{"formula": "Mg3Se2Te", "sg": "Imm2, no. 44", "xc": "OFR2", "calculated smallest valence-to-conduction band gap at the same k-point [eV]": 2.454}
{"formula": "GeSi5", "sg": "Imm2", "case": "-2.25% uniaxial strain along [010], other dimensions held", "xc": "HSE06 hybrid DFT", "calculated smallest valence-to-conduction band gap at the same k-point [eV]": 1.583}
{"formula": "NaLuTe2", "sg": "R-3m, no. 166", "xc": "HSE06 hybrid DFT", "calculated smallest valence-to-conduction band gap at the same k-point [eV]": 3.257}
{"formula": "ordered Mg0.5Zn0.5GeAs2", "sg": "I-4, no. 82", "xc": "HISS", "calculated smallest valence-to-conduction band gap at the same k-point [eV]": 1.610, "direction-averaged hole mass mh (harmonic mean) [mₑ]": 0.191}